Simulation summary

## Na2Bi2O2SSe (Cm)
HSE06 results
remark: doubtful: it includes the strain energy of another functional's geometry
ΔE relative to the P4mm configuration: -2.491 meV atom⁻¹

## Cd3Hg3Se5Te (P3m1)
r²SCAN results
mean atomic volume: 30.3 Å^3/atom

## inverse Heusler Mn2CoAl, strained +1.8% in shear between [110] and [001]
PBEsol+SOC results
remark: doubtful
largest atomic spin magnetic moment: 2.421 Bohr magnetons
maximum magnitude of the site-projected orbital moment: 0.035 Bohr magnetons

## Au3Cu4In2 (C2/m), using the Au3Ag4In2 cell parameters
PBEsol results
electronic density of states near the Fermi level (within about 0.2 eV): 0.335 states/eV per atom

## Ti7Bi (I4/mmm), under biaxial strain of +3% in the (110) plane
PBEsol results
ΔE vs. the undeformed cell: 22.14 meV atom⁻¹
average in-plane stress (tensile positive): 6.557 GPa

## Ga3B2As4Sb (Cm), on the lattice of In3B2As4Sb
evGW@r2SCAN results
calculated lowest direct band-gap energy E_dir: 0.843 eV

## TeAsI (P3m1)
rev-vdW-DF2 results
electron band mass: 0.57 m_0

## Na2La2SbCl5 (I4/mmm), at 1 gigapascals
evGW@r2SCAN results
calculated band-gap energy: 0.19 eV

## Mn7Fe (I4/mmm)
PBEsol results
mean atomic volume: 10.5 Å^3/atom

## Ge6SSe3Te2 (P3m1), under biaxial strain of +3% in the (0001) plane
PET-MAD-S 1.6 (machine-learned potential) results
mean atomic volume: 25.0 Å^3/atom

## CoAuAgSn2 (P3m1), no spin
LDA results
remark: doubtful: it includes the strain energy of another functional's geometry
energy relative to the ferromagnetically initialized state: -0.08 meV per Co atom

## TiCoPtAl (F-43m), +2.4% uniaxial strain along [001]
PET-OMat-S (machine-learned potential) results
mean atomic volume: 14.2 Å^3/atom